Crystal	Space group	System	measured	Method	Remark	Result
Fe4ZnGa intermetallic	C2/m	(100) surface, film thickness 3.5 Å	-	DFT-PBEsol	-	theoretical band gap 0.00 eV
beryllium cadmium oxide BeCd2O3	Cmc2_1	-	-	DFT-PBEsol	-	softest optical mode frequency at q = 0 (negative if unstable) 73.52 cm-1
Sc4Ge2Sb	I-42d	As substituting for Sb, 1 in 4	-	DFT-PBEsol	-	electronic density of states near the Fermi level (within about 0.4 eV) 0.727 states/eV per atom
Au8Al intermetallic	C2/m	(100) surface, film thickness 4.4 Å	-	DFT-r2SCAN	doubtful	electronic density of states near the Fermi level (within about 0.2 eV) 0.289 states/eV per atom
WMo2S5Te	Cm	sheet, 2 ML	-	rVV10	doubtful	E_vac − E_CBM 3.87 eV
wurtz-stannite Ag2HgGeS4	Pmn21	-	-	DFT-r2SCAN	-	m_e* 0.12 m0
MnAu4Ag intermetallic	P4/mmm	(101) surface, film thickness 9.4 Å	-	SCAN+rVV10	not the ground state	workfunction 4.93 eV
strontium calcium nickel fluoride SrCaNi4F12	C2/m	-	-	TM	-	magnetization M 0.44 μB per atom
potassium lanthanum tantalum oxide KLa2TaO6	C2/m	neutral oxygen vacancy (VO) (site 4 of 4), 40-atom cell, chemical potentials of the pure elements	-	DFT-r2SCAN	-	ΔE_f 6.44 eV
samarium palladium phosphide SmPdP	P6_3/mmc	(11-20) surface, film thickness 4.1 Å	-	DFT-PBEsol	-	theoretical band gap 0.00 eV
half-Heusler TiCoAs	-	-	-	DFT-HSE06	-	Voigt–Reuss–Hill shear modulus 105.7 GPa; E_VRH 267.5 GPa; single-crystal elastic constant C11 324.7 GPa; single-crystal elastic constant C12 122.4 GPa; single-crystal elastic constant C44 108.9 GPa; ν_VRH 0.265
CsCl-type RuSi	-	-	-	rMS-RPBEl	-	electronic density of states near the Fermi level (within about 0.4 eV) 0.145 states/eV per atom
VRu2Ga	Fm-3m	(110) surface, 4.2 Å film	-	r²SCAN+SOC	-	specific surface energy 2.44 J/m2
titanium oxide Ti2O3	Pbcn	-	Ti2O3 (corundum, R-3c): density = 4.49 g/cm³	DFT-r2SCAN	-	mass density 4.708 g cm⁻³; average nearest-neighbor distance 1.992 Å; lattice parameter a 7.471 Å; b-axis lattice constant 5.169 Å; lattice parameter c 5.251 Å; mean separation ⟨d⟩ between titanium and its 6 closest neighbors 2.054 Å
MoNi2 intermetallic	P6/mmm	-	-	PET-OMat-S (machine-learned potential)	-	Voigt–Reuss–Hill shear modulus 84.83 GPa; E_VRH 226.5 GPa; single-crystal elastic constant C11 391.4 GPa; single-crystal elastic constant C12 191.6 GPa; single-crystal elastic constant C13 108.4 GPa; single-crystal elastic constant C33 460.9 GPa
Co2AgAl intermetallic	P-6m2	(11-20) surface, film thickness 5.3 Å	-	DFT-r2SCAN	-	magnetization M 0.78 μB per atom